Rh2FeV (space group I4/mmm) | DFT (r2SCAN) | small-sphere absorption in water over the 400–700 nm range: 7.9 μm²/μm³ | small-sphere absorption in water over the 700–1350 nm range: 2.9 μm²/μm³
KAu4In2 (space group I4/mcm) | DFT (r2SCAN) | small-sphere absorption in water over the 400–700 nm range: 24 μm²/μm³ | small-sphere absorption in water over the 700–1350 nm range: 5.0 μm²/μm³